Computed values

- CaLaPt2 (Amm2): DFT-r2SCAN mean interband ε″ (800–2500 nm) 17
- monoclinic Ca4SbBr5 (C2/m): r2SCAN+rVV10 electron mass parallel to the b-axis 0.28 m_e, electron effective mass along the c axis 0.41 m_e, electron effective mass perpendicular to the bc plane 9.5 m_e
- AgClO4·H2O (Pbca): r2SCAN+rVV10 shifted to the HSE06 gap direct optical absorption onset E_onset at 1 μm⁻¹ 6.07 eV, theoretical energy difference ΔE (absorption onset minus band gap) 1.11 eV, direct optical absorption onset E_onset at 10 μm⁻¹ 7.94 eV, α at 589 nm (direct transitions only) 0.00 per μm, ideal solar conversion efficiency of a 0.5 micron thick PV cell without phonon-assisted absorption 0.0 %
- SrPbTeO6 (P-31c): DFT-r2SCAN Te 5p electron count per atom (filled states) 1.2, occupied Te 5p band centre relative to the VBM -4.67 eV, O 2p electron count per atom (filled states) 5.0, occupied O 2p band centre relative to the VBM -1.86 eV
- weberite-type Ag2ZnFeF7: DFT-HSE06 theoretical band-gap energy 2.93 eV
- VIr3 (Pmmn): DFT-r2SCAN Fermi-level density of states g(E_F) in the presence of SOC 0.58 per eV per atom, atomization energy per atom with SOC 6.45 eV atom⁻¹
- Cs2KCeBr6 (Fm-3m): r2SCAN+U theoretical direct gap E_g^dir 2.14 eV
- monoclinic Li2UPuBr8 (P2/m): DFT-HSE06 maximum absolute site-projected moment within Pu spheres 4.79 Bohr magnetons, maximum absolute site-projected moment within U spheres 2.76 Bohr magnetons